formula & symmetry & case & theory & atomic volume [A^3/atom] \\
\hline
tetragonal U2SOTe2 & P-4m2, #115 & m/n superlattice, m = 1, n = 1 & SevenNet-l3i5 (machine-learned potential) & 22.2 \\
InSH & Pm & - & r²SCAN+D3(BJ) & 22.2 \\